* orthorhombic Ag2SO4 (Fddd): vdW-DF3-opt2 heat of formation -0.92 eV atom⁻¹ [experiment: formation enthalpy = -715 kJ/mol (orthorhombic, 298 K)]
* FeI2 (P-3m1): r2SCAN0 heat of formation -0.84 eV atom⁻¹ [experiment: formation enthalpy = -27 kcal/mol (298 K)]